Calculated properties

DFT-r2SCAN predicts that copper dialuminide (#140) (C16 structure, in tension along [110], other stresses relaxed) (remark: the structure may change to another form before the highest stress; past the first instability in r2SCAN) has a transverse strain (perpendicular to the load and to [001], at 15% tensile strain) of -5.9 %, a transverse strain (perpendicular to the load and to [001], at 17.5% tensile strain) of -7.3 %, a transverse strain (perpendicular to the load and to [001], at 20% tensile strain) of -8.7 %, a transverse strain (perpendicular to the load and to [001], at 22.5% tensile strain) of -9.4 %, a transverse strain (perpendicular to the load and to [001], at 25% tensile strain) of -9.6 % and a transverse strain (perpendicular to the load and to [001], at 26.2% tensile strain) of -9.8 %. LAK on r²SCAN geometries predicts that an O atom (bonded to 1 Ga and 2 Zn; 3.59 Å from the defect) at an O vacancy (charge 0; the missing O was bonded to 2 In and 1 Ga; nearest metals In at 1.5 Å, Ga at 1.7 Å, Zn at 2.5 Å, In at 2.7 Å and Ga at 3.0 Å) in low-density amorphous structure of InGaZnO$_4$ at 4.75 grams per cubic centimetre (remark: such values missed their lab check; a learned potential made the glass; includes a lasting rearrangement of the glass; the sign means little, as η is near 1) has a quadrupole coupling C_Q of ¹⁷O of 4.33 MHz. HSE06-D3(BJ)//r²SCAN+rVV10 predicts that the etch step (*Ge)(*GeH)GeCl2 + Cl(g) → Ge-Cl-Ge, with the radical bridging the two atoms whose bond has parted (Cl• breaking the Ge-Ge chain bond; once the site has reacted with 1 HCl) on Ge(110) with one H bonded to every outermost Ge atom (1.36 nm² cell) (remark: not checked against measurements; other bonds change too; without the halogen atom's spin-orbit coupling) has a reaction energy (from the separated reactants to the product) of -2.19 eV. LAK on r²SCAN geometries gives a Ga atom (neighbours O at 1.84, 1.84, 1.88 and 2.11 Å; H at 1.90 Å; nearest metal Zn at 2.94 Å; 1.9 Å from the defect) at an O vacancy holding one H (charge 0; as H on metal; the missing O was bonded to 1 In, 1 Ga and 2 Zn; nearest metals In at 1.6 Å, Zn at 2.3 Å, Zn at 2.4 Å, Ga at 2.4 Å and Ga at 3.5 Å) in amorphous InGaZnO_x (In/Ga/Zn molar ratio 1/1/2) (remark: a learned potential made the glass; this form is never the stable one in HSE06) a net s spin on the atom (in its PAW sphere) of 0.005 electrons, a net p spin on the atom (in its PAW sphere) of 0.014 electrons and a net d spin on the atom (in its PAW sphere) of 0.009 electrons. TASK predicts that defect complex V_O + 2 H near the heterointerface of an amorphous HfO$_2$ film on amorphous SiO$_2$ (1.5 Å into the amorphous SiO2 from interface 1) (remark: one site in one model; includes a wider rearrangement of the stack; the same calculation in HSE06 missed its lab check) has a transition level above valence band of amorphous HfO2 (+2/0) of 2.71 eV. LAK with a full core hole on r²SCAN geometries gives an O atom (neighbours In at 2.00 Å (which has 6 O), In at 2.10 Å (6 O), In at 2.10 Å (5 O); 3.4 Å from the defect) at an O vacancy (charge 0; the missing O was bonded to 2 In and 2 Zn; nearest metals Zn at 1.6 Å, In at 1.7 Å, In at 2.4 Å, Zn at 2.4 Å and Zn at 3.7 Å) in amorphous InGaZnO_x (In/Ga/Zn molar ratio 2/1/3) (1 eV broadening, energy scale calibrated to ZnO's measured peak) (remark: such values missed their lab check; a learned potential made the glass) an onset of the O K-edge absorption (where the cross-section reaches 0.25 Mb) of 531.28 eV, a centroid of the O K-edge absorption (over 528 to 548 eV) of 538.28 eV, a peak energy of the O K-edge absorption (1st of 3 peaks) of 532.8 eV, a peak energy of the O K-edge absorption (2nd of 3 peaks) of 537.5 eV and a peak energy of the O K-edge absorption (3rd of 3 peaks) of 539.7 eV. transition-state theory with Eckart tunneling on PW6B95-D3(BJ)//ωB97X-D3(BJ) predicts that the gas-phase proton-transfer reaction SiHFI$_2$ + HF → SiF$_2$I$_2$ + H$_2$ (remark: the same calculation in ωB97M-V missed its lab check on rates) has a log10 of the rate constant in cm³ molecule⁻¹ s⁻¹ (100 °C, high-pressure limit) of -31.5, a log10 of the rate constant in cm³ molecule⁻¹ s⁻¹ (200 °C, high-pressure limit) of -27.7, a log10 of the rate constant in cm³ molecule⁻¹ s⁻¹ (300 °C, high-pressure limit) of -25.2 and a log10 of the rate constant in cm³ molecule⁻¹ s⁻¹ (400 °C, high-pressure limit) of -23.4. LAK on r²SCAN geometries predicts that a Zn atom (bonded to 4 O at 1.91 to 2.05 Å) in amorphous InGaZnO_x (In/Ga/Zn molar ratio 10/1/1) (defect-free, quenched sample 6) (remark: such values missed their lab check; a learned potential made the glass) has a quadrupole coupling C_Q of ⁶⁷Zn of 25.4 MHz. PBEsol on r²SCAN+rVV10 geometries predicts that the short-circuited Ru/wz-Al$_{0.67}$Sc$_{0.33}$N/Ru heterostructure with all layers (0001)-oriented (8 cation planes thick, ordered alloy with zigzag chains of the rarer cation, hcp Ru strained to fit the film, abrupt single-domain model, with 2/3 N added for each outermost cation at its top interface) (remark: not checked against measurements; such voltages were far off in lab checks, mostly with the wrong sign) has a built-in voltage (top electron barrier minus bottom, at zero displacement field) of 0.68 V. DFT-PBEsol predicts that an isolated Nb adatom at the A-type step (square microfacet) of Os(0001) has an energy at the step's foot relative to the terrace of -1.489 eV. r²SCAN+rVV10 predicts that initially bare Ag(111), after adsorbing 6.9 N per nm² (0.86 nm² cell) (remark: a rebuilt layer, which a real surface needn't reach) has a number of broken back bonds in the cell of 12. ωB97M-V/SMD//B3LYP-D4 predicts that the aqueous cleavage of the Si-O bond of Si(OSiH3)2(O⁻)-OSiH3 (a cluster model of SiO2 in an alkali) by acid hydrolysis with H3O⁺ (3 further explicit waters, etchant at 1 mol/L, associative path) (remark: this method missed its lab check) has a gas-phase electronic part of the Gibbs energy barrier at 25 °C of 61.4 kJ/mol, a continuum solvation part of the Gibbs energy barrier at 25 °C of -15.5 kJ/mol, a zero-point part of the Gibbs energy barrier at 25 °C of 7.7 kJ/mol, a thermal enthalpy part of the Gibbs energy barrier at 25 °C of -8.5 kJ/mol and an entropic (-TΔS) part of the Gibbs energy barrier at 25 °C of 21.1 kJ/mol. DFT-r2SCAN predicts that Ir interstitial in a-SiOCN with 11% H (charge +2, mean over cells' lowest sites) (remark: this method missed its lab check; the glass is a bond-switching model) has a distance from Ir to its nearest atom of 2.02 Å. DD-PBE0 on HSE06 geometries gives a pair made of a H interstitial defect and Ti replacing Al in wurtzite aluminium nitride (charge +1, spin 1/2, about Cs symmetry) (remark: this charge is never the stable one) a net spin on all the Al atoms of 0.04 electrons, a net spin on all the H atoms of 0.01 electrons, a net spin on all the N atoms of 0.07 electrons and a net spin on all the Ti atoms of 0.88 electrons. rev-vdW-DF2 predicts that the band of the antisymmetric Ru-C stretch of CH bonded to two C and Ru (the lower in wavenumber of 2 such; 3 modes per cell) at the reacting site after the step RuCp2 → C10H9Ru* + H* (RuCp2 dissociates at a C-H bond of a ring) on Ru(0001) with a (2×2) O adlayer at quarter-monolayer coverage in hcp hollows (1.0 nm² cell) (remark: such values missed their lab check in r2SCAN+rVV10; the product may have lower forms) has a harmonic wavenumber (intensity-weighted mean) of 396 cm-1. DFT-r2SCAN predicts that an O atom (bonded to 2 In, 1 Ga and 1 Zn; 2.84 Å from the defect) at interstitial H (charge +1; as a hydroxyl; nearest metals Ga at 2.4 Å, In at 2.6 Å, Ga at 2.7 Å, Ga at 3.1 Å and Ga at 3.2 Å) in amorphous In-Ga-Zn oxide (In:Ga:Zn = 3:2:1) (remark: such values missed their lab check; a learned potential made the glass; includes a lasting rearrangement of the glass) has a quadrupole coupling C_Q of ¹⁷O of -2.49 MHz and a field-gradient asymmetry η of 0.89. DFT-HSE06 gives a pair made of Ti replacing Zr and Si replacing Zr in monoclinic zirconium(IV) oxide (in its lowest form at each charge) (remark: the supercell may bias an open shell's anisotropy; not checked against measurements) a transition level above the valence band top at a hydrostatic volume change of -1.5% (0/-1) of 3.724 eV, a transition level above the valence band top at a hydrostatic volume change of +1.5% (0/-1) of 3.638 eV, a transition level above the valence band top at -2% biaxial strain in the (001) plane (0/-1) of 3.887 eV, a transition level above the valence band top at +2% biaxial strain in the (001) plane (0/-1) of 3.541 eV, a transition level above the valence band top at -1% strain under uniaxial stress along [100] (0/-1) of 3.712 eV and a transition level above the valence band top at +1% strain under uniaxial stress along [100] (0/-1) of 3.626 eV. HSE06 on r²SCAN geometries predicts that an H atom (neighbours Ga at 1.57 Å (which has 3 O), Ga at 1.85 Å (4 O); nearest O at 2.28 and 2.29 Å) at interstitial H (charge -1; as H on metal; nearest metals Ga at 1.6 Å, Ga at 1.8 Å, Ga at 2.8 Å, Ga at 2.8 Å and Ga at 3.0 Å) in Ga$_2$O$_3$ in the amorphous phase (remark: such values missed their lab check, which had only other elements; a learned potential made the glass; usually not the lowest form at this charge; includes a lasting rearrangement of the glass) has a quadrupole coupling C_Q of ²H of 0.092 MHz and a field-gradient asymmetry η of 0.24. rev-vdW-DF2 gives CHC* → CH* + C* on Ir(100) a C-C distance in the transition state (breaking bond) of 1.95 Å, a magnitude of the transition state's imaginary frequency (rigid slab) of 419 cm-1, a net Bader charge on the adsorbate in the transition state of -0.66 e and a zero-point correction to the forward barrier of -0.07 eV. RPBE gives O diffusion along the bcc Ta Σ5[001](310) STGB (remark: the same calculation in r2SCAN missed its lab check) a migration barrier of the interstitial O (along [001]) of 1.01 eV and a migration barrier of the interstitial O (along [1-30]) of 1.01 eV. binary-encounter-Bethe (BEB) theory on G0W0 levels//ωB97X-D3(BJ) gives gaseous MgCl(NEtMe) (name: chloro(ethylmethylamido)magnesium) (remark: this method missed its lab check) a peak total electron-impact ionization cross section of 17.7 Å². DFT-r2SCAN predicts that a Ga atom (bonded to 5 O; 3.86 Å from the defect) at an O vacancy holding one H (charge +1; as H on metal; the missing O was bonded to 1 In and 3 Ga; nearest metals Ga at 1.9 Å, Ga at 2.1 Å, Ga at 2.5 Å, In at 2.5 Å and Ga at 3.2 Å) in amorphous InGaZnO_x (In/Ga/Zn molar ratio 1/4/1) (remark: such values missed their lab check; a learned potential made the glass) has a quadrupole coupling C_Q of ⁷¹Ga of -17.9 MHz and a field-gradient asymmetry η of 0.47. BEEF-vdW on rev-vdW-DF2 geometries predicts that an ordered monolayer of the thiol C6H6S (R-SH → RS* + ½ H2, R = phenyl) on bare (100) surface of TiC (4.29 molecules per nm², 2 per cell) (remark: not checked against measurements) has a reaction energy per molecule (from the uncoated surface and the gas, negative if favourable) of -0.48 eV and a work function of the uncoated surface of 4.65 eV. RPBE//rev-vdW-DF2 predicts that the splitting of SiClCH₂CHCH₂* into CH₂CHCH₂* and SiCl* on the (010) face of NiSi terminated by nickel and silicon (b the shortest axis, c the longest) has an activation barrier from the adsorbed reactant of 0.94 eV. RPBE//rev-vdW-DF2 predicts that the surface reaction CCHCH$_2$CHCCHCHC_ads → CCHCHCHCCHCHC_ads + H_ads on single-crystal Pt(111) (remark: not checked against measurements) has a reaction energy (each species adsorbed separately) of 0.31 eV. DFT-HSE06 gives the S-for-C substitution in the near-interface region of SiO$_2$ on polar-oriented 4H-SiC (1.2 Å into the 4H-SiC from interface 1, the Si face, (0001), of 4H-SiC against SiO2, at a site bonded to 4 Si) (remark: one site in one model; a metastable level; this method missed its lab check) a transition level above valence band of amorphous SiO2 (+1/0) of 4.72 eV and a transition level below conduction band of amorphous SiO2 (+1/0) of 2.75 eV. detailed balance with unit sticking on r²SCAN+rVV10//rev-vdW-DF2 gives CH3CHO adsorbed on Al/Cu-terminated η2-CuAl(001) (axes b < c < a) (remark: the same calculation in rev-vdW-DF2 missed its lab check on binding energies) a log10 of the desorption rate constant in s⁻¹ (200 °C) of -2.5, a log10 of the desorption rate constant in s⁻¹ (300 °C) of 1.0 and a log10 of the desorption rate constant in s⁻¹ (400 °C) of 3.4. DFT-r2SCAN predicts that Mn replacing C in zirconium(IV) carbide (#225) has a Bader charge of Mn of -0.46 e, a magnetic moment of Mn of 3.90 μB, a relaxation volume of 13.5 Å³, a shortest Mn-Zr distance of 2.58 Å and a shortest Mn-C distance of 3.32 Å. r²SCAN with semicore states predicts that an O atom (bonded to 3 Ga at 1.87 to 1.97 Å) in non-crystalline In-Ga oxide of metal composition In:Ga = 1:2 (defect-free, quenched sample 8) (remark: such values missed their lab check; a learned potential made the glass) has a quadrupole coupling C_Q of ¹⁷O of 6.49 MHz. PBEsol ΔSCF on HSE06 geometries gives a Si atom (bonded to 3 O at 1.63 Å and 1 Si at 2.39 Å; 1.4 Å from the defect's centre; 3.3 Å into the amorphous SiO2 from the interface) at an O vacancy (charge 0; 3.0 Å into the amorphous SiO2 from the interface) in a stack of o-phase Hf$_{0.5}$Zr$_{0.5}$O$_2$(100) on an amorphous SiO$_2$ layer (remark: atoms' shifts narrowly missed their lab check; one small model of the interface; the alloy is an ordered stand-in; the frozen core made Si's shifts 12% too large in test molecules) a core-level Si 2p binding-energy shift (relative to the same atom without the defect) of -0.66 eV, an initial-state part of the Si 2p shift (relative to the same atom without the defect) of -0.21 eV and a final-state (screening) part of the Si 2p shift (relative to the same atom without the defect) of -0.45 eV. r²SCAN on HSE06 geometries gives a pair made of Hf replacing Y and Al replacing Y in cubic yttrium sesquioxide (#206) (charge 0, spin 1/2, on the Y site with 6 O at a mean 2.28 Å and the Y site with 6 O at a mean 2.28 Å, about C1 symmetry, nucleus: O with 4 Y at 2.23 to 2.31 Å, 4.09 Å from the atom with the most spin) (remark: the sign means little, as η is near 1) a quadrupole coupling eQVzz/h of ¹⁷O of -0.95 MHz. RPBE//rev-vdW-DF2 predicts that adsorbed SiH$_3$CH$_3$ on CoSi(100) (mixed Co/Si termination, Cl precoverage 8.5 nm⁻²) (1.17 nm² cell) (remark: the same calculation in rev-vdW-DF2 missed its lab check on clean surfaces; the surface itself rearranges) has an adsorption energy (negative if bound) of 0.15 eV.